Computed values

CdSb₇As in P3m1 was studied in GGA-PBEsol, where its density equals 6.92 g/cm³ and its states at Fermi level equals 0.31 per eV per atom.
Within GGA-PBEsol, SrTl7 in Fm-3m is found to have a density of 10.95 g/cm³ and a states at Fermi level of 0.55 per eV per atom.
HgSi₂O₄ in R-3m was studied in r²SCAN, where its density equals 4.20 g/cm³, its energy above competing phases equals 56 meV/atom and its cohesive energy equals 5.56 eV/atom.
Within r²SCAN+rVV10, V₂O₅ in Pbcm is found to have a density of 4.27 g/cm³, an energy above competing phases of 29 meV/atom and a cohesive energy of 5.92 eV/atom. In the lab, V2O5 (Pmmn) shows a density of 3.357 g/cm³. In the lab, V2O5 (orthorhombic, Pmmn) shows a cohesive energy of 3802 kJ/mol (atomization energy at 0 K).
Within r²SCAN, IrAl3 in P63/mmc is found to have a density of 7.42 g/cm³, an energy above competing phases of -15 meV/atom, a cohesive energy of 5.22 eV/atom and a states at Fermi level of 0.22 per eV per atom.
BiPdBa in P-6m2 was studied in r²SCAN, where its density equals 7.89 g/cm³, its energy above competing phases equals -22 meV/atom, its cohesive energy equals 3.66 eV/atom and its states at Fermi level equals 0.68 per eV per atom.
Within r²SCAN+rVV10, AuTi₂N in P6₃/mmc is found to have a density of 9.64 g/cm³, an energy above competing phases of 39 meV/atom, a cohesive energy of 5.87 eV/atom and a states at Fermi level of 0.36 per eV per atom.
TlNp2S6 in Immm was studied in r²SCAN, where its density equals 6.37 g/cm³, its energy above competing phases equals -1 meV/atom, its cohesive energy equals 4.54 eV/atom and its states at Fermi level equals 0.51 per eV per atom.
Os₂SrP₂ in I4/mmm was studied in r²SCAN, where its density equals 9.41 g/cm³, its energy above competing phases equals -73 meV/atom, its cohesive energy equals 5.72 eV/atom and its states at Fermi level equals 0.35 per eV per atom.
Within r²SCAN, ZrYS₂ in R-3m is found to have a density of 5.24 g/cm³, an energy above competing phases of 152 meV/atom, a cohesive energy of 5.84 eV/atom and a states at Fermi level of 0.46 per eV per atom.
Within r²SCAN, Ni₅LaSb₃ in P4/mmm is found to have a density of 8.48 g/cm³, an energy above competing phases of 75 meV/atom, a cohesive energy of 4.26 eV/atom and a states at Fermi level of 0.69 per eV per atom.
PtZr₂ in I4/mmm was studied in r²SCAN, where its density equals 10.49 g/cm³, its energy above competing phases equals 47 meV/atom, its cohesive energy equals 6.47 eV/atom and its states at Fermi level equals 0.48 per eV per atom.
Be₃NiCo in Cmcm was studied in r²SCAN, where its density equals 5.72 g/cm³, its energy above competing phases equals 16 meV/atom, its cohesive energy equals 4.47 eV/atom and its states at Fermi level equals 0.21 per eV per atom.
Within r²SCAN+rVV10, AuTe₂Br in Cmcm is found to have a density of 7.67 g/cm³, an energy above competing phases of 50 meV/atom and a cohesive energy of 2.75 eV/atom.
Within r²SCAN, InZrTaN4 in Imma is found to have a density of 7.96 g/cm³ and a cohesive energy of 6.13 eV/atom.
Within r²SCAN+rVV10, Cs₂As₄O₇ in Pmma is found to have a density of 3.77 g/cm³, an energy above competing phases of 32 meV/atom and a cohesive energy of 4.10 eV/atom.
Within r²SCAN, FrV3O6(TeO3)2 in P63 is found to have a density of 5.19 g/cm³ and an energy above competing phases of 6 meV/atom.
Ag10Te4Br3 in Cmcm was studied in r²SCAN, where its density equals 7.19 g/cm³, its energy above competing phases equals -3 meV/atom and its cohesive energy equals 2.69 eV/atom.
Within r²SCAN, BeOs₃Y₂ in R-3m is found to have a density of 12.31 g/cm³, an energy above competing phases of 44 meV/atom, a cohesive energy of 6.33 eV/atom and a states at Fermi level of 0.67 per eV per atom.
Within r²SCAN, CdHgMgY in F-43m is found to have a density of 7.77 g/cm³, an energy above competing phases of 4 meV/atom, a cohesive energy of 2.27 eV/atom and a states at Fermi level of 0.31 per eV per atom.
Within r²SCAN+rVV10, Rb₂GeAs₂ in Ibam is found to have a density of 3.97 g/cm³ and a cohesive energy of 2.89 eV/atom.
Cd₇Rh₄Ti₅ in P4/mmm was studied in r²SCAN, where its density equals 8.42 g/cm³, its energy above competing phases equals 40 meV/atom, its cohesive energy equals 3.68 eV/atom and its states at Fermi level equals 0.52 per eV per atom.
Within rev-vdW-DF2, MgCaSi in P4/nmm is found to have a density of 2.23 g/cm³, an energy above competing phases of 33 meV/atom and a states at Fermi level of 0.05 per eV per atom.
ScCs₅Te₈ in I-4 was studied in r²SCAN+rVV10, where its density equals 4.30 g/cm³ and its cohesive energy equals 2.98 eV/atom.
Ag2ScInF12 in P-1 was studied in r²SCAN+rVV10, where its density equals 4.57 g/cm³, its energy above competing phases equals 15 meV/atom and its cohesive energy equals 3.84 eV/atom.
Within r²SCAN, MgCaSi₂N₄ in I-4 is found to have a density of 3.25 g/cm³, an energy above competing phases of 73 meV/atom and a cohesive energy of 5.36 eV/atom.
Zn₂LiNaP₂ in Pmc2₁ was studied in r²SCAN+rVV10, where its density equals 3.87 g/cm³ and its cohesive energy equals 2.72 eV/atom.
Within r²SCAN+rVV10, AuCsH₄ in I4/mcm is found to have a density of 4.98 g/cm³, an energy above competing phases of 72 meV/atom and a cohesive energy of 2.47 eV/atom.
Within r²SCAN, Al₁₆Ir₇Sc₆ in Fm-3m is found to have a density of 7.29 g/cm³, an energy above competing phases of 6 meV/atom, a cohesive energy of 5.48 eV/atom and a states at Fermi level of 0.47 per eV per atom.
Within r²SCAN+D4, HgAg₂GeF₈ in P2/m is found to have a density of 5.88 g/cm³ and an energy above competing phases of 26 meV/atom.
Within r²SCAN, Ni₄Ba₃P₄H₂ in P4/mmm is found to have a density of 5.34 g/cm³, an energy above competing phases of 37 meV/atom, a cohesive energy of 4.11 eV/atom and a states at Fermi level of 0.52 per eV per atom.
Mo₃Zr₃As₂P in P-62m was studied in GGA-PBE, where its density equals 8.15 g/cm³, its energy above competing phases equals -6 meV/atom, its cohesive energy equals 6.08 eV/atom and its states at Fermi level equals 0.41 per eV per atom.